First-principles data

Formula & Functional & Remark & Segregation energy relative to the same defect in bulk CuAl$_{2}$ (negative = favourable) [eV] \\
\hline
diffusion of the Al self-interstitial along the (112)[1-10] symmetric tilt grain boundary in θ-CuAl2 & RPBE & not checked against measurements; the defect's lowest form includes an antisite, and might come apart & -0.89 \\